Calculated properties

Formula & Symmetry & System & Functional & Remark & Result & experimental value \\
\hline
Mg2NiTa2O8 & C2/c & (001) surface & r2SCAN & - & surface energy σ 1.32 J/m2 & - \\
ScTiVO4 & #76 & - & r²SCAN+U & - & largest local moment 2.13 μ_B; volume magnetization μ0M 0.00 T; E(lowest non-FM order) − E(FM) -58 meV per magnetic atom & - \\
Fe5Co & #65 & - & r2SCAN & - & formation energy per atom -0.09 eV per atom & - \\
zircon gadolinium vanadate & - & - & Boltzmann equation in r²SCAN & without scattering by spins & highest-to-lowest directional ratio of lattice thermal conductivity κl at 300 K obtained by solving the BTE with r2SCAN force constants 1.24; lattice thermal conductivity along the least conductive direction at 300 K (BTE, r2SCAN) 7.51 W/mK; BTE-calculated mean phonon thermal conductivity κph at 300 K using the r²SCAN functional 8.11 W/mK & thermal conductivity = 9.5 W/(m K) (single crystal, along c, undoped, approximate literature average) \\
Ruddlesden-Popper barium orthostannate & #139 & gap: HSE06, wavelength: 589, thickness: 500 & r²SCAN with independent particles and HSE06's gap & - & variation of the optical absorption onset with polarisation 0.02 eV; abs. coeff. (589 nm) 0.00 per μm; maximum theoretical power conversion efficiency (PCE) of a solar absorber layer 500 nm thick 0.0 %; independent-particle electronic dielectric constant 3.78; Abbe number Vd 37.3 & - \\
Ca2CoTaO6 & #11 & - & r²SCAN+U & without scattering by spins & a-axis lattice thermal conductivity κ_lat at 300 K (r2SCAN+U, phonon BTE) 3.78 W/mK; b-axis κL at 300 K from the phonon BTE with r2SCAN+U 4.63 W/mK; c-axis lattice thermal conductivity at 300 K from the Boltzmann transport equation with r2SCAN+U 3.57 W/mK; maximum directional κL at 300 K from the r2SCAN+U phonon Boltzmann transport equation 4.63 W/mK; κl,avg (300 K, isotopically pure, BTE, r²SCAN+U) 4.00 W/mK & - \\
Cd4TeSe3 & P-43m & - & Boltzmann equation in r²SCAN+rVV10 & - & relative coherence contribution to the lattice thermal conductivity at 300 K (BTE, r2SCAN) 3.45 %; highest-to-lowest directional ratio of lattice thermal conductivity κl at 300 K obtained by solving the BTE with r2SCAN force constants 1.00; lattice thermal conductivity along the least conductive direction at 300 K (BTE, r2SCAN) 3.86 W/mK; r2SCAN BTE mode-averaged phonon linewidth normalized by frequency at 300 K 2.86 %; BTE-calculated mean phonon thermal conductivity κph at 300 K using the r²SCAN functional 3.86 W/mK & - \\
Ge2TeSe & R3m & - & r²SCAN+rVV10 & - & volume 25.0 A^3/atom & - \\
Cr2TeO6 & #136 & - & r²SCAN+U & - & formation energy per atom -1.91 eV per atom & - \\
calcium-ferrite-type CaCo2O4 & - & - & r2SCAN & - & modulus of rigidity (G) 130 GPa; Young's modulus E 326 GPa & - \\
(11-20)-oriented hexagonal antiperovskite Ba3SbN surface & #194 & - & r²SCAN+rVV10 & - & surface energy σ 0.70 J/m2 & - \\
double perovskite Ba2InSbO6 & - & - & DD-RSH-CAM with spin-orbit coupling & - & theoretical minimum direct energy gap less the fundamental gap with the dielectric-dependent range-separated hybrid DD-RSH-CAM 0.00 eV & - \\
KTeF5 (potassium pentafluorotellurate) & #57 & - & HSE06 & - & theoretical E_gap 6.88 eV & - \\
langbeinite-type Tl2Mn2(SO4)3 & - & - & r²SCAN+U & - & ρ_calc 5.00 g/cm³; energy above the convex hull of competing phases -21 meV/atom & density = 5.006 g/cm³ (langbeinite, X-ray density) \\
V2ZnC MAX phase & - & - & r2SCAN & - & bulk modulus B0 176 GPa & - \\
Ag2V2O7 & #15 & - & r²SCAN+U & - & modulus of rigidity (G) 18 GPa; Young's modulus E 48 GPa & - \\
MgGeAs2 (magnesium germanium arsenide) & #122 & - & at 0 K, r²SCAN+rVV10 & - & largest clamped electro-optic coefficient 4.72 pm/V; n³r^S in the optimum orientation 147.4 pm/V; maximum clamped n³r/ε (ε along the applied field) 12.32 pm/V & - \\
Mg2ZnTe3 & #9 & - & HSE06 & - & HSE06 lattice thermal conductivity in the a direction at 300 K from the phonon BTE 11.02 W/mK; bb component of the lattice thermal conductivity tensor at 300 K (BTE with HSE06 force constants) 10.19 W/mK; lattice thermal conductivity along the c axis at 300 K (BTE, HSE06) 11.13 W/mK; Λ at κ_cum/κL = 0.5 (HSE06 phonon BTE, 300 K) 256.7 nm; orientation-averaged phonon thermal conductivity at 300 K excluding phonon-isotope scattering (BTE with the HSE06 hybrid functional) 10.99 W/mK; relative weight of the four-phonon channel in the scattering of phonons that carry heat, from HSE06-based Boltzmann transport at 300 K 16.0 % & - \\
Pb5V3O12 & P63/m & - & r2SCAN & the magnetic order is undecided & largest local moment 0.56 μ_B; volume magnetization μ0M 0.00 T; E(lowest non-FM order) − E(FM) -7 meV per magnetic atom & - \\
Sr3Sc4O9 & #146 & - & r²SCAN0 & - & static εr 26.4 & - \\
Ca3Ni4Sn4 & #217 & - & r2SCAN & - & avg. imaginary dielectric constant from band-to-band transitions (800–2500 nm) 31.3; average 700–1350 nm optical absorption per particle volume for a small spherical nanoparticle in water 5.3 μm² per μm³; average 400–700 nm optical absorption per particle volume for a small spherical nanoparticle in water 17.3 μm² per μm³ & - \\
Sc2RhGa & #123 & - & r2SCAN & - & ρ_calc 6.17 g/cm³; energy above the convex hull of competing phases 24 meV/atom; cohesive energy per atom 4.94 eV per atom; DOS at the Fermi level 0.53 per eV per atom & - \\
Mg2Ga2Se2S3 & #164 & - & HISS & - & HISS-predicted energy gap 3.03 eV; theoretical HISS minimum direct gap minus fundamental gap 0.00 eV & - \\
YCu2Ge2 & #139 & - & r²SCAN+rVV10, from the Fermi surface & - & ⟨ħω_p⟩ 4.75 eV & - \\